crystal  case  functional  remark  result
amorphous InGaZnO4  Ga atom (bonded to 4 O; 3.82 Å from the defect) at an O vacancy (charge +2; the missing O was bonded to 3 In and 1 Ga; nearest metals In at 2.2 Å, Ga at 2.4 Å, In at 2.4 Å, In at 2.6 Å and Ga at 3.4 Å)  r²SCAN  such values missed their lab check; a learned potential made the glass  quadrupole interaction constant C_Q of the ⁷¹Ga nucleus -23.8 MHz; electric field gradient asymmetry parameter 0.88
a-InGaO (In:Ga = 1:2)  Ga atom (bonded to 6 O at 1.88 to 2.32 Å), pristine, quenched model 2  r²SCAN  such values missed their lab check; a learned potential made the glass  quadrupole interaction constant C_Q of the ⁷¹Ga nucleus 26.2 MHz; electric field gradient asymmetry parameter 0.77
amorphous In-Ga-Zn-O (In:Ga:Zn = 2:3:1)  Ga atom (with a share of the trapped electrons; neighbours O at 1.91, 1.98, 1.98 and 2.03 Å; nearest metal In at 2.83 Å; 3.22 Å from the defect) at interstitial H (charge -1; as a hydroxyl; nearest metals Ga at 2.5 Å, Ga at 2.6 Å, Ga at 2.6 Å, In at 2.9 Å and In at 2.9 Å)  r²SCAN  such values missed their lab check; a learned potential made the glass; it may ionize in a larger cell; metals trap two of the electrons, and in HSE06 such forms are almost never as stable as charge +1  quadrupole interaction constant C_Q of the ⁷¹Ga nucleus 13.7 MHz; electric field gradient asymmetry parameter 0.74
a-InGaO (In:Ga = 1:1)  Ga atom (bonded to 5 O; 3.80 Å from the defect) at interstitial H (charge -1; as H on metal; nearest metals In at 1.8 Å, Ga at 2.1 Å, In at 2.3 Å, Ga at 3.3 Å and In at 3.4 Å)  HSE06 on r²SCAN geometries  such values missed their lab check; a learned potential made the glass; usually not the lowest form at this charge  quadrupole interaction constant C_Q of the ⁷¹Ga nucleus 11.5 MHz
amorphous Ga-Zn oxide (Ga:Zn = 5:1)  Ga atom (with a share of the trapped electrons; neighbours O at 1.91, 1.93 and 1.93 Å; nearest metal Zn at 2.54 Å; 1.61 Å from the defect) at an O vacancy (charge 0; the missing O was bonded to 2 Ga and 2 Zn; nearest metals Zn at 1.6 Å, Ga at 1.6 Å, Zn at 2.2 Å, Ga at 2.3 Å and Ga at 3.2 Å)  LAK on r²SCAN geometries  such values missed their lab check; a learned potential made the glass  quadrupole interaction constant C_Q of the ⁷¹Ga nucleus -23.1 MHz; electric field gradient asymmetry parameter 0.77
amorphous In-Ga-Zn-O (In:Ga:Zn = 1:3:2)  Ga atom (bonded to 4 O at 1.80 to 1.93 Å), pristine, quenched model 2  HSE06 on r²SCAN geometries  such values missed their lab check; a learned potential made the glass  quadrupole interaction constant C_Q of the ⁷¹Ga nucleus 28.3 MHz
glassy Ga2O3  Ga atom (bonded to 4 O at 1.86 to 1.88 Å), pristine, quenched model 2  HSE06 on r²SCAN geometries  such values missed their lab check; a learned potential made the glass  quadrupole interaction constant C_Q of the ⁷¹Ga nucleus 5.5 MHz
amorphous In-Ga-Zn-O (In:Ga:Zn = 4:2:3)  Ga atom (bonded to 5 O; 3.25 Å from the defect) at an O vacancy holding one H (charge +1; as H on metal; the missing O was bonded to 2 In and 1 Ga; nearest metals Ga at 1.7 Å, In at 2.2 Å, In at 2.3 Å, Zn at 2.7 Å and Zn at 3.5 Å)  r²SCAN  such values missed their lab check; a learned potential made the glass  quadrupole interaction constant C_Q of the ⁷¹Ga nucleus 10.4 MHz; electric field gradient asymmetry parameter 0.72
a-GaZnO (Ga:Zn = 2:1)  Ga atom (bonded to 4 O at 1.83 to 1.85 Å), pristine, quenched model 2  HSE06 on r²SCAN geometries  such values missed their lab check; a learned potential made the glass  quadrupole interaction constant C_Q of the ⁷¹Ga nucleus 9.7 MHz
amorphous In-Ga-Zn-O (In:Ga:Zn = 2:1:1)  Ga atom (bonded to 4 O; 3.89 Å from the defect) at an O vacancy holding one H (charge -1; as H on metal; the missing O was bonded to 1 In, 1 Ga and 1 Zn; nearest metals In at 2.2 Å, In at 2.6 Å, Ga at 3.3 Å, Zn at 3.6 Å and Ga at 3.8 Å)  r²SCAN  such values missed their lab check; a learned potential made the glass; it may ionize in a larger cell; metals trap two of the electrons, and in HSE06 such forms are almost never as stable as charge +1; includes a lasting rearrangement of the glass  quadrupole interaction constant C_Q of the ⁷¹Ga nucleus -19.5 MHz; electric field gradient asymmetry parameter 0.59